{"formula": "CoSi2(111) with an Si-Co-Si surface trilayer, originally bare, with an adsorbed S density of 16.4 atoms nm⁻²", "case": "1.10 nm² supercell", "xc": "r2SCAN+rVV10", "remark": "a rebuilt layer, which a real surface needn't reach", "number of cleaved back bonds in the supercell": 20}
{"formula": "Ge(100)-(2×1):H (one H on each dimer atom) after adsorbing 4.7 HCl per nm²", "case": "1.28 nm² supercell", "xc": "r2SCAN+rVV10", "remark": "a rebuilt layer, which a real surface needn't reach", "number of cleaved back bonds in the supercell": 8}
{"formula": "Rh(100) surface carrying 7.0 adsorbed sulfur atoms per nm², with no termination before adsorption", "case": "1.15 nm² supercell", "xc": "r2SCAN+rVV10", "remark": "its electronic state is in doubt; r2SCAN+rVV10's magnetism here may be an artefact", "number of cleaved back bonds in the supercell": 0}
{"formula": "(001) surface of anatase TiO2, initially clean, following adsorption of 0.8 HF nm⁻²", "case": "1.28 nm² supercell", "xc": "r2SCAN+rVV10", "remark": "a rebuilt layer, which a real surface needn't reach; the starting surface has a lower form", "number of cleaved back bonds in the supercell": 4}
{"formula": "initially bare tetragonal SrTiO3(001), SrO-ended, after adsorbing 2.5 HCl per nm²", "case": "1.21 nm² cell", "xc": "r2SCAN+rVV10", "number of cleaved back bonds in the supercell": 0}
{"formula": "previously adsorbate-free (110) face of rutile-structure SnO2 loaded with 1.6 HF per square nanometer", "case": "1.29 nm² supercell", "xc": "r2SCAN+rVV10", "remark": "sensitive to the slab's thickness", "number of cleaved back bonds in the supercell": 0}
{"formula": "GaN(0001) (0.75 ML NH2 and 0.25 ML NH3 filling the Ga top sites) + 5.7 HCl adsorbed per nm²", "case": "1.05 nm² supercell", "xc": "r2SCAN+rVV10", "remark": "a rebuilt layer, which a real surface needn't reach; the polar slab has an unscreened field", "number of cleaved back bonds in the supercell": 9}
{"formula": "(1-102) surface of α-Al2O3 with 0.8 HBr per nm² adsorbed on the clean surface", "case": "1.22 nm² supercell", "xc": "r2SCAN+rVV10", "number of cleaved back bonds in the supercell": 0}